Computed values

crystal  space group  method  result
C14H16CoN6O4S2  P-1  r2SCAN+rVV10  magnetisation 0.079 T
Y2NiGe2  C2/m  r2SCAN  magnetisation 0.072 T; spin polarisation at Fermi level 44 %